Calculated properties

PBEsol predicts that SnIn2CuAu4 [Pmm2, orthorhombic] has an average volume per atom of 19.4 Å^3/atom. PBE predicts that Sn2Mo [P6222, hexagonal] has an average volume per atom of 20.2 Å^3/atom. PBE gives InGa2AlSb4 [Cm] (at 4.5 GPa) an average volume per atom of 28.9 Å^3/atom. MACE-MPA-0 (machine-learned potential) predicts that AlGaAsSb [P3m1, trigonal] has an average volume per atom of 26.4 Å^3/atom.